tetragonal LiAgGa2Te4 [I-4], uniaxial strain ∥ [110]: +3.6% | vdW-DF3-opt1 | average volume per atom: 30.2 A^3/atom
KRbI2BrCl [P1] | GGA-PBEsol | average volume per atom: 40.3 A^3/atom